First-principles data

| compound | case | method | remark | ΔBE(C 1s) vs. C bonded to 3 H and C in AcOH(g) [eV] |
|---|---|---|---|---|
| HfO2(001) (monoclinic, hydroxylated, bridging OH at 7.6 nm⁻²) | C atom (bonded to 3 H and C) of intact adsorbed acetic acid, adsorption density 0.95 nm⁻² | HSE06 ΔSCF on r2SCAN+rVV10 geometries | not checked against measurements; at best metastable, as a reacted form is lower | -0.36 |